Computed values

MgCu2In2 [Pmmn]; DFT (r2SCAN); volume-normalised absorption cross-section of a small spherical particle in water over 400–700 nm: 12 μm²/μm³; volume-normalised absorption cross-section of a small spherical particle in water over 700–1350 nm: 4.8 μm²/μm³
Y6Sn2BiTe3 [C2/m]; r²SCAN+rVV10; volume-normalised absorption cross-section of a small spherical particle in water over 400–700 nm: 14 μm²/μm³; volume-normalised absorption cross-section of a small spherical particle in water over 700–1350 nm: 5.3 μm²/μm³
Zr5SiSb2 [I4/mcm]; DFT (r2SCAN); volume-normalised absorption cross-section of a small spherical particle in water over 400–700 nm: 15 μm²/μm³; volume-normalised absorption cross-section of a small spherical particle in water over 700–1350 nm: 6.5 μm²/μm³
cubic PdNi2S4 [Fd-3m, #227]; DFT (r2SCAN); volume-normalised absorption cross-section of a small spherical particle in water over 400–700 nm: 20 μm²/μm³; volume-normalised absorption cross-section of a small spherical particle in water over 700–1350 nm: 5.0 μm²/μm³
Sc3AuN [Imma]; DFT (r2SCAN); volume-normalised absorption cross-section of a small spherical particle in water over 400–700 nm: 16 μm²/μm³; volume-normalised absorption cross-section of a small spherical particle in water over 700–1350 nm: 7.5 μm²/μm³
monoclinic Y6Si2PSe3 [C2/m, #12]; DFT (r2SCAN); volume-normalised absorption cross-section of a small spherical particle in water over 400–700 nm: 15 μm²/μm³; volume-normalised absorption cross-section of a small spherical particle in water over 700–1350 nm: 6.1 μm²/μm³
LaYPSe [R3m]; r²SCAN+rVV10; volume-normalised absorption cross-section of a small spherical particle in water over 400–700 nm: 8.3 μm²/μm³; volume-normalised absorption cross-section of a small spherical particle in water over 700–1350 nm: 25 μm²/μm³
tetragonal Pt4Mg4Sc5 [I4/m, #87]; DFT (r2SCAN); volume-normalised absorption cross-section of a small spherical particle in water over 400–700 nm: 21 μm²/μm³; volume-normalised absorption cross-section of a small spherical particle in water over 700–1350 nm: 5.9 μm²/μm³
orthorhombic Ga3IrScY2Ge2 [Amm2, #38]; DFT (r2SCAN); volume-normalised absorption cross-section of a small spherical particle in water over 400–700 nm: 9.1 μm²/μm³; volume-normalised absorption cross-section of a small spherical particle in water over 700–1350 nm: 2.5 μm²/μm³
tetragonal MnZr8 [I4/mmm, #139]; DFT (r2SCAN); volume-normalised absorption cross-section of a small spherical particle in water over 400–700 nm: 15 μm²/μm³; volume-normalised absorption cross-section of a small spherical particle in water over 700–1350 nm: 4.5 μm²/μm³
tetragonal ZnRh6Mo [P4/mmm, #123]; DFT (r2SCAN); volume-normalised absorption cross-section of a small spherical particle in water over 400–700 nm: 6.5 μm²/μm³; volume-normalised absorption cross-section of a small spherical particle in water over 700–1350 nm: 2.4 μm²/μm³
tetragonal ZnAgMg6 [I4/mmm, #139]; DFT (r2SCAN); volume-normalised absorption cross-section of a small spherical particle in water over 400–700 nm: 5.4 μm²/μm³; volume-normalised absorption cross-section of a small spherical particle in water over 700–1350 nm: 1.6 μm²/μm³
Sr2Mg4Au3Zn [P-4m2]; DFT (r2SCAN); volume-normalised absorption cross-section of a small spherical particle in water over 400–700 nm: 27 μm²/μm³; volume-normalised absorption cross-section of a small spherical particle in water over 700–1350 nm: 3.2 μm²/μm³
monoclinic Pt2Ba3Sb4 [C2/m, #12]; r²SCAN+rVV10; volume-normalised absorption cross-section of a small spherical particle in water over 400–700 nm: 15 μm²/μm³; volume-normalised absorption cross-section of a small spherical particle in water over 700–1350 nm: 6.6 μm²/μm³
tetragonal copper monotelluride (CuTe) [P4/nmm, #129]; r²SCAN+rVV10; volume-normalised absorption cross-section of a small spherical particle in water over 400–700 nm: 35 μm²/μm³; volume-normalised absorption cross-section of a small spherical particle in water over 700–1350 nm: 6.5 μm²/μm³
Ba5Ag6 [Cmmm]; DFT (r2SCAN); volume-normalised absorption cross-section of a small spherical particle in water over 400–700 nm: 40 μm²/μm³; volume-normalised absorption cross-section of a small spherical particle in water over 700–1350 nm: 8.0 μm²/μm³
rhombohedral InNi6Sc13 [R-3m, #166]; DFT (r2SCAN); volume-normalised absorption cross-section of a small spherical particle in water over 400–700 nm: 17 μm²/μm³; volume-normalised absorption cross-section of a small spherical particle in water over 700–1350 nm: 5.0 μm²/μm³
Mg4Sn5 [I4/mmm]; DFT (r2SCAN); volume-normalised absorption cross-section of a small spherical particle in water over 400–700 nm: 5.8 μm²/μm³; volume-normalised absorption cross-section of a small spherical particle in water over 700–1350 nm: 1.8 μm²/μm³
orthorhombic Zn5RuY6 [Cmmm, #65]; DFT (r2SCAN); volume-normalised absorption cross-section of a small spherical particle in water over 400–700 nm: 17 μm²/μm³; volume-normalised absorption cross-section of a small spherical particle in water over 700–1350 nm: 8.0 μm²/μm³
Sc4RuAu3 [P4/mmm]; DFT (r2SCAN); volume-normalised absorption cross-section of a small spherical particle in water over 400–700 nm: 22 μm²/μm³; volume-normalised absorption cross-section of a small spherical particle in water over 700–1350 nm: 8.2 μm²/μm³
tetragonal Al3GaPt4Ca2 [P-4m2, #115]; DFT (r2SCAN); volume-normalised absorption cross-section of a small spherical particle in water over 400–700 nm: 28 μm²/μm³; volume-normalised absorption cross-section of a small spherical particle in water over 700–1350 nm: 4.1 μm²/μm³
Ni2Pt [Cmcm]; DFT (r2SCAN); volume-normalised absorption cross-section of a small spherical particle in water over 400–700 nm: 13 μm²/μm³; volume-normalised absorption cross-section of a small spherical particle in water over 700–1350 nm: 3.1 μm²/μm³
BaMg2AgGa [I4mm]; DFT (r2SCAN); volume-normalised absorption cross-section of a small spherical particle in water over 400–700 nm: 21 μm²/μm³; volume-normalised absorption cross-section of a small spherical particle in water over 700–1350 nm: 4.4 μm²/μm³
tetragonal BiNbTi2 [P4/mmm, #123]; DFT (r2SCAN); volume-normalised absorption cross-section of a small spherical particle in water over 400–700 nm: 16 μm²/μm³; volume-normalised absorption cross-section of a small spherical particle in water over 700–1350 nm: 3.9 μm²/μm³
Ca4ScSn3 [I4/mcm]; DFT (r2SCAN); volume-normalised absorption cross-section of a small spherical particle in water over 400–700 nm: 15 μm²/μm³; volume-normalised absorption cross-section of a small spherical particle in water over 700–1350 nm: 4.1 μm²/μm³
orthorhombic Al3La2Si4 [Cmce, #64]; DFT (r2SCAN); volume-normalised absorption cross-section of a small spherical particle in water over 400–700 nm: 9.6 μm²/μm³; volume-normalised absorption cross-section of a small spherical particle in water over 700–1350 nm: 3.1 μm²/μm³
tetragonal In3YCa2 [P4/mmm, #123]; DFT (r2SCAN); volume-normalised absorption cross-section of a small spherical particle in water over 400–700 nm: 17 μm²/μm³; volume-normalised absorption cross-section of a small spherical particle in water over 700–1350 nm: 6.4 μm²/μm³
Sc3RuAg2 [P4/mmm]; DFT (r2SCAN); volume-normalised absorption cross-section of a small spherical particle in water over 400–700 nm: 21 μm²/μm³; volume-normalised absorption cross-section of a small spherical particle in water over 700–1350 nm: 7.9 μm²/μm³
orthorhombic In4RhNiBa2 [Amm2, #38]; DFT (r2SCAN); volume-normalised absorption cross-section of a small spherical particle in water over 400–700 nm: 21 μm²/μm³; volume-normalised absorption cross-section of a small spherical particle in water over 700–1350 nm: 7.1 μm²/μm³
hexagonal CuCaGe [P63/mmc, #194]; DFT (r2SCAN); volume-normalised absorption cross-section of a small spherical particle in water over 400–700 nm: 31 μm²/μm³; volume-normalised absorption cross-section of a small spherical particle in water over 700–1350 nm: 6.6 μm²/μm³
CeN [Fm-3m]; DFT (r2SCAN); volume-normalised absorption cross-section of a small spherical particle in water over 400–700 nm: 13 μm²/μm³; volume-normalised absorption cross-section of a small spherical particle in water over 700–1350 nm: 14 μm²/μm³
cubic SnCuIr2 [Fm-3m, #225]; DFT (r2SCAN); volume-normalised absorption cross-section of a small spherical particle in water over 400–700 nm: 17 μm²/μm³; volume-normalised absorption cross-section of a small spherical particle in water over 700–1350 nm: 6.3 μm²/μm³